First-principles data

Compound, Symmetry, Case, Functional, Remark, Result
La2NiPtO6, P21/c, "(010) facet, film thickness 11.3 Å", HSE06, -, computed electronic band gap 1.34 eV
Sc5ZrAu4, P4/mmm, -, SevenNet-l3i5 (machine-learned potential), without LO-TO splitting, highest-frequency Γ mode without LO–TO splitting 225 1/cm